Calculated properties

When MgGaAlSe2S2 (C2) is calculated with PET-MAD-S 1.6 (machine-learned potential), the VRH shear modulus G is 23.33 GPa, the Hill Young's modulus EH is 58.89 GPa, the frequency of the highest optical mode at Γ in the computed cell is 432.4 cm^-1, the νH is 0.262, the isotropic aggregate VP is 4.601 km/s and the vt (polycrystal) is 2.612 km/s.

We ran BEEF-vdW on Mg2Rh2Si (P4/mbm) and found that its density of states within about 0.4 eV of the Fermi energy is 0.398 states/eV per atom.

We ran r2SCAN+rVV10 on La8As3PSe4 (R-3m) and found that its density of states within about 0.4 eV of the Fermi energy is 0.421 states/eV per atom.

We ran WC on a (0 0 1)-oriented Cu2Al surface (Cmcm) (4.2 Å film) and found that its computed band gap is 0.0 eV.

When a neutral phosphorus interstitial in MgCu2P2O8 (P1) (26-atom cell) is calculated with r2SCAN+D4 (remark: doubtful: the moment doesn't fit the electron count, so bands are partly filled on this k-mesh), the net spin magnetization integrated over the cell is 1.592 μ_B and the maximum atom-resolved spin moment is 0.517 μ_B.

When HfTiTa2Cr2 (C2/m) is calculated with r2SCAN+rVV10 (remark: doubtful: it includes the strain energy of another functional's geometry), the ΔH_mix relative to TiTaCr (Imma) and HfTaCr (Imma) is 13.29 meV per atom.

We ran DFT (PBEsol) on aluminum-site cobalt (11-fold site) in IrAl3 (P6_3/mmc) (4.17% Co) and found that its density of states within about 0.4 eV of the Fermi energy is 0.221 states/eV per atom.

We ran r2SCAN+SOC on a neutral silver vacancy (site 1 of 7) in Ag14GaSn (Amm2) (32-atom cell) and found that its density of states within about 0.4 eV of the Fermi energy is 0.290 states/eV per atom.

We ran SOGGA on a thin film exposing the (110) face of YAlSi (about 7 Å thick (on the ordered crystal's own axes), with Ga for the outermost Al) and found that its electron work function is 3.9 eV.

When a (10-10)-oriented Ni2H surface (P-3m1) (10.9 Å film) is calculated with r2SCAN meta-GGA, the surface energy is 2.2 J m⁻².

When Zn2Sn2BiAsSb2 (P1) is calculated with PET-OMAD-S (machine-learned potential), the vt (polycrystal) is 1.787 km/s and the θD from elastic constants is 191.6 K.

When tin-site indium (6-fold site) in CaSn2 (R-3m) (1 in 16) is calculated with r2SCAN meta-GGA, the substitution energy E_sub is -0.2 eV.

We ran HSE06 hybrid DFT on bromine-site selenium (2-fold site) in RbLaTl2Br6 (R3) (16.7% Se) and found that its lattice parameter along the a axis is 8.041 Å, its unit cell dimension c is 22.36 Å, its mean separation between the doped site and its nearest neighbour (NN) is 2.789 Å and its per-atom volume change ΔV/V0 is -4.258 %.

When Sc2ZrCo3 (P4/mmm) is calculated with r2SCAN meta-GGA, the lattice parameter along the a axis is 3.166 Å, the unit cell dimension c is 9.509 Å, the mass density is 6.236 g cm⁻³, the average nearest-neighbour interatomic distance is 2.722 Å and the average distance between Zr and its 8 nearest neighbours is 2.718 Å.

We ran DFT (PBEsol) on a two-dimensional crystal of ordered Hf0.5Zr0.5SSe and found that its electron affinity (EA) is 5.1 eV.

We ran PET-OMat-S (machine-learned potential) on a neutral Sn vacancy in BeCdSn2As4 (I-42m) (32-atom cell, from the pure elements) and found that its E_form is 3.4 eV.

We ran r2SCAN meta-GGA on nitrogen-site carbon (next to 3 Ga and 3 Y) in Y2Sc2GaN5 (R3m) (1 in 15) and found that its lattice parameter along the a axis is 3.298 Å, its unit cell dimension c is 39.38 Å, its average nearest-neighbor distance at the 6-coordinate dopant site is 2.339 Å and its per-atom volume change ΔV/V0 is 0.874 %.

We ran SevenNet-0 (machine-learned potential) on Ag3Cu (P4/nmm) and found that its bulk elastic modulus is 94 GPa.

When the (010) surface of Ag4CuIn (Amm2) (5.9 Å film) is calculated with r2SCAN meta-GGA (remark: doubtful), the density of states within about 0.2 eV of the Fermi energy is 0.320 states/eV per atom.

We ran PBEsol+DMFT on ZrVMo2N4 (P2/m) and found that its largest persistent d-electron local moment in the paramagnet is 0.288 μ_B, its largest equal-time local magnetic moment of any d shell is 1.734 μ_B and its m*/m_band is 1.253.

When a (1 0 0)-oriented RbNaS surface (P4/nmm) (9.3 Å film) is calculated with SCAN, the electron affinity (EA) is 1.3 eV.

When Ir substituting for Si in Mg2SiO4 (Fd-3m) (1 in 4) is calculated with DFT (PBEsol), the net spin magnetization integrated over the cell is 1 μ_B and the maximum atom-resolved spin moment is 0.468 μ_B.

We ran SCAN+rVV10 on a (1 0 0)-oriented Zn2TaN3 surface (Cmc2_1) (9.7 Å film) and found that its IP is 5.8 eV.

We ran r2SCAN meta-GGA on a (1 0 0)-oriented ScPtCu surface (I4mm) (6.7 Å film) and found that its surface energy is 1.8 J m⁻².